Calculated properties

At the PBE level, the neutral O vacancy in magnesia (F-43m) (O-rich environment, 32 atoms per supercell) shows a defect formation energy of 6.12 eV.
According to PBE0@PBE, the (11-20) face of GaAlSb₂ (P3m1) (t_film = 4.4 Å) has a calculated smallest direct gap of 2.688 eV.
At the SevenNet-0+D3(BJ) (machine-learned potential) level, SrCa₂Ga₃Ge₃H₃ (R3) shows a bulk modulus of 52 GPa.
At the SevenNet-l3i5 (machine-learned potential) level, Au6SbAsS6 (R3) shows a shear modulus (Hill average) of 7.90 GPa, a Young's modulus (Hill average) of 20.74 GPa, a highest zone-centre vibration of the computed cell of 340.2 cm⁻¹, an energy of mixing from Au3AsS3 and Au3SbS3 in the R3c structure of 2.447 meV/atom, a Poisson's ratio (Hill average) of 0.313 and a longitudinal speed of sound in a polycrystal of 1.919 km/s.
According to r2SCAN, the (11-20) face of RbO₃Br (R3m) (t_film = 6.1 Å) has a surface energy of 0.21 J/m2.
According to PBEsol, Ba₃Ge₂ (P4₃2₁2) has a volume of 33.2 Å³/atom.
At the PBE level, the (11-20) surface of GaVC2 (P63mc) (8.2 Å film) shows an ionization energy of 4.42 eV.
At the PBEsol level, the (100) surface of InAlP2 (Pmn21) (4.0 Å film) shows an ionization energy of 5.83 eV.
At the PBE level, Sb substituting for Sn (site 4 of 5) in SiSn (R3m) (5% Sb) shows a density of states within about 0.4 eV of the Fermi level of 0.136 states/eV per atom.
According to PBEsol, FeCo7 (P-6m2) has a volume of 10.5 Å³/atom.
At the rev-vdW-DF2 level, a 2D sheet of PbGeCTe (P3m1) (thickness of 2 layers) (remark: doubtful) shows a work function of 4.30 eV.
At the PBE level, Y3Sc2InN6 (Cm) shows an energy of formation of -1.40 eV/atom.
According to LDA, the neutral Si vacancy (next to 3 Si and 1 Sn) in SnSi₃ (R-3m) (Si-rich environment, 32 atoms per supercell) (remark: doubtful: it includes the strain energy of another functional's geometry) has a defect formation energy of 1.13 eV.
Measurements on bulk SnO2 (tetragonal, P42/mnm) find a band gap of 3.6 eV. According to PBE, the (100) surface of rutile SnO2 (P42/mnm) (7.2 Å film) has a calculated band gap of 1.55 eV.
At the PBE+D3(BJ) level, the (100) face of AgCuIn₂S₄ (I-4) (t_film = 8.4 Å) shows an ionization energy of 4.94 eV.
According to PBEsol, tetragonal thallium indium telluride has an energy of formation of -0.32 eV/atom.
According to PBEsol, Mg₆SbAs₃ (R-3m) has an energy of formation of -0.39 eV/atom.
According to PW91, the (010) surface of HfTiSi2 (Pmc21) (10.2 Å film) (remark: doubtful: it includes the strain energy of another functional's geometry) has a surface energy of 2.37 J/m2.
According to PET-OMat-S (machine-learned potential), a Ta dopant on a Mo site in TiMo₃ (Pm-3n) (1-in-24 replacement) has a substitution energy of -0.02 eV.
According to r2SCAN, the (0001) face of ilmenite magnesium metatitanate (t_film = 9.4 Å) has an electron affinity of 1.65 eV.
According to LDA, the neutral Zn vacancy in Mg₂CdZnO₄ (P3m1) (simulation box of 32 atoms) (remark: doubtful: the moment doesn't fit the electron count, so bands are partly filled on this k-mesh) has a calculated widest gap near the Fermi level of 1.187 eV and a calculated gap between filled and empty levels of 0.000 eV.
At the r2SCAN level, the neutral Na vacancy in ferroelectric sodium nitrite (32-atom cell, chemical potentials of the pure elements) shows a defect formation energy of 4.56 eV.
At the PBEsol level, HfTa₃O₈ (C2/m) shows a mean distance from Ta to its 6 nearest neighbours of 2.041 Å.
According to r2SCAN, the neutral Si vacancy (site 1 of 5) in W₄GeSi₇ (Amm2) (24-atom cell, chemical potentials of the pure elements) (remark: doubtful: it includes the strain energy of another functional's geometry) has a defect formation energy of 2.59 eV.